Calculated properties

At the optB88-vdW//PBE0-D3(BJ) level, the gas-phase reaction Al2(CH3CH(CH2)CH3)6 → 2 Al(CH3CH(CH2)CH3)3 (remark: not checked against measurements) shows an enthalpy change of dissociation at 298 K of 69.8 kJ/mol. At the r2SCAN-D4//PBE0-D3(BJ) level, the gas-phase reaction [BH2Me]2 → 2 BH2Me (remark: not checked against measurements) shows a Δ$_{diss}$H(298 K) of 147.5 kJ/mol. According to ωB97M(2)//PBE0-D3(BJ), the gas-phase reaction [In(OH)3]2 → 2 In(OH)3 (remark: not checked against measurements) has a Δ$_{diss}$H(298 K) of 205.7 kJ/mol. At the PBE0-D3(BJ) level, the gas-phase reaction [GaH2(OMe)]2 → 2 GaH2(OMe) (remark: not checked against measurements) shows a Δ$_{diss}$H(298 K) of 181.4 kJ/mol and a reaction entropy at 298 K and 1 bar of 186 J/(mol K). At the optB88-vdW//PBE0-D3(BJ) level, the gas-phase reaction Nb2I10 → 2 NbI5 (remark: not checked against measurements) shows an enthalpy change of dissociation at 298 K of 55.5 kJ/mol. At the CCSD(T)//PBE0-D3(BJ) level, the gas-phase reaction [AlH2(OiPr)]2 → 2 AlH2(OiPr) (remark: not checked against measurements) shows a Δ$_{diss}$H(298 K) of 255.0 kJ/mol. According to ωB97M(2)//PBE0-D3(BJ), the gas-phase reaction [BF3]2 → 2 BF3 (remark: not checked against measurements; the dimer is a loose pair) has a Δ$_{diss}$H(298 K) of 4.4 kJ/mol. At the ωB97M(2)//PBE0-D3(BJ) level, the gas-phase reaction [ZnMe(OtBu)]2 → 2 ZnMe(OtBu) (remark: not checked against measurements) shows a Δ$_{diss}$H(298 K) of 160.9 kJ/mol. According to ωB97M-V//PBE0-D3(BJ), the gas-phase reaction [AlMe2F]2 → 2 AlMe2F has a Δ$_{diss}$H(298 K) of 183.6 kJ/mol, a free energy change ΔG for the reaction at 298 K, 1 bar of 120 kJ/mol, a free energy change ΔG for the reaction at 500 K, 1 bar of 76 kJ/mol and a free energy change ΔG for the reaction at 700 K, 1 bar of 33 kJ/mol. According to ωB97M(2)//PBE0-D3(BJ), the gas-phase reaction [Ga(vinyl)3]2 → 2 Ga(vinyl)3 (remark: not checked against measurements; the dimer is a loose pair) has a Δ$_{diss}$H(298 K) of 61.7 kJ/mol. According to optB88-vdW//PBE0-D3(BJ), the gas-phase reaction Al2(CH3)4Cl2 → 2 Al(CH3)2Cl (remark: not checked against measurements) has an enthalpy change of dissociation at 298 K of 122.5 kJ/mol. According to r2SCAN-D4//PBE0-D3(BJ), the gas-phase reaction [BHCl2]2 → 2 BHCl2 (remark: not checked against measurements) has a Δ$_{diss}$H(298 K) of 22.6 kJ/mol. According to PBE0-D3(BJ), the gas-phase reaction [Ag(NMe2)]2 → 2 Ag(NMe2) (remark: not checked against measurements) has a Δ$_{diss}$H(298 K) of 183.8 kJ/mol and a reaction entropy at 298 K and 1 bar of 188 J/(mol K). According to ωB97M-V//PBE0-D3(BJ), the gas-phase reaction [BEtCl2]2 → 2 BEtCl2 (remark: not checked against measurements; the dimer is a loose pair) has a Δ$_{diss}$H(298 K) of 16.9 kJ/mol, a free energy change ΔG for the reaction at 298 K, 1 bar of -32 kJ/mol, a free energy change ΔG for the reaction at 500 K, 1 bar of -71 kJ/mol and a free energy change ΔG for the reaction at 700 K, 1 bar of -109 kJ/mol. At the ωB97M(2)//PBE0-D3(BJ) level, the gas-phase reaction [B(OiPr)3]2 → 2 B(OiPr)3 (remark: not checked against measurements; the dimer is a loose pair) shows a Δ$_{diss}$H(298 K) of 27.7 kJ/mol. At the PBE0-D3(BJ) level, the gas-phase reaction [Mg(acac)2]2 → 2 Mg(acac)2 (acac: acetylacetonato) (remark: not checked against measurements) shows a Δ$_{diss}$H(298 K) of 120.0 kJ/mol and a reaction entropy at 298 K and 1 bar of 195 J/(mol K).